According to LDA, boron in silicon (001) strained by +1% and exposed to arsenic at Δμ = −0.66 eV has a clearing potential of -0.913 eV, a mean surface stress of 1.95 N/m, a distance to a phase boundary of 0.25 eV and a segregation energy of 0.00570 eV.